First-principles data

Sn$_2$PtS$_4$Se$_2$ in Cm, #8, 2D sheet, 2 layers; rev-vdW-DF2 (remark: doubtful); ionization potential: 6.3 eV
Cu2HgSiS2Se2 in Fmm2, (110) surface, 11.1 Å film; r²SCAN; ionization potential: 5.6 eV
BaN$_6$(010) slab in P2$_1$/m, #11, 10.8 Å film; HISS; ionization potential: 6.4 eV
Cs$_4$RuO$_4$(100) slab in I4/m, #87, 17.0 Å film; HISS (remark: not the ground state); ionization potential: 3.0 eV